DFT results

With PBEsol, we obtain for CdN2Si (space group I-42d) ((001) plane strained biaxially by -1.2%) a mean electron mass of 0.31 m_e.
With WC, we obtain for FeHfPtSi2 (space group I-4m2) a calculated band gap of 0.00 eV.